First-principles data

Compound	Space group	System	Theory	Average outward displacement of the defect's nearest neighbors [Å]	Maximum change in position of a host atom [Å]
SnGeSi₄N₈	Pm	neutral Sn_Si (site 1 of 4), 28-site supercell	PBEsol	0.202	0.252
TiMo₂PtS₈	P3m1	neutral S_Mo (site 1 of 2), 36-site supercell	PBE+D3(BJ)	0.087	0.286